DFT results

When adsorbed N2 on CH3-terminated amorphous SiO2, with 4.1 CH3 per nm² bonded to surface Si (coverage 0.69 per nm², intact) is calculated with HSE06-D3//r²SCAN+rVV10 (remark: not checked against measurements; one small patch, and a learned potential made the glass), the adsorption energy (negative if bound) is -0.22 eV.